First-principles data

| Formula | System | Functional | Remark | ΔBE(Al 2p3/2) vs. the substrate peak [eV] | Al 2p3/2 BE shift from the substrate line (initial-state part only) [eV] | Relaxation contribution to the Al 2p3/2 chemical shift with respect to the substrate peak [eV] |
|---|---|---|---|---|---|---|
| bare α-Al2O3(0001) | surface Al atom (bonded to 3 O, and to Cl of the adsorbate; 0.5 Å above the adsorbate-free surface's top heavy atom) beside reacted SiMeCl3 (split into CH3Cl2Si (on Al and O) and Cl (on Al)), coverage 0.73 per nm² | r²SCAN ΔSCF on r²SCAN+rVV10 geometries | its lab check passed, but had no case like this; other products may be lower | -0.80 | -1.09 | 0.29 |